Compound; System; Method; net Bader charge on the reacting O atom at the saddle point [e]; net Bader charge on the reacting Si atom at the saddle point [e]
OH-terminated α-cristobalite SiO2(101) (4.9 single silanols/nm²); "etch step (*O)2(*S)SiF + HF(g) + HF(g) → (*O)(*S)SiF2 + *OH + HF(g) (HF breaking the Si-O back bond, with a second HF as the proton's relay; S in place of one of the site's O neighbours), cell area 1.63 nm²"; r2SCAN+rVV10; -1.59; 3.24